{"compound": "TaTiW8", "space_group": "P-1", "method": "DFT-LDA", "remark": "doubtful: it includes the strain energy of another functional's geometry", "alloy formation enthalpy from the C2/m parent compounds TiW4 and TaW4 [meV per atom]": -4.032}